Computed values

When Mn on Ga's site next to interstitial F in wurtzite GaN (space group P63mc) (charge +2, spin 1/2, about Cs symmetry, nucleus: Ga with 4 N at 1.90 to 2.03 Å, 3.51 Å from the atom with the most spin) is calculated with DD-PBE0 on HSE06 geometries (remark: may be spin-contaminated), the quadrupole coupling eQVzz/h of ⁶⁹Ga is 60.4 MHz and the net spin on the atom (in its Voronoi cell) is 0.000 electrons.